Calculated properties

Calculations on a Si atom (bonded to 2 O at 1.63 to 1.71 Å, 1 N at 1.76 Å and 1 Si at 2.56 Å; 1.4 Å from the defect's centre; 2.0 Å into the amorphous SiO2 from the electrode's outer plane) at an O vacancy (2.0 Å into the amorphous SiO2 from the electrode's outer plane) in a stack of amorphous SiO2 between TiN(001) electrodes with 1.7 more O per nm² with PBEsol ΔSCF on r2SCAN geometries (remark: atoms' shifts narrowly missed their lab check; one small model of the interface; the oxide's binding energies are probably too high) yield a Si 2p BE (vs. E_F, calibrated to one measured line) of 102.22 eV.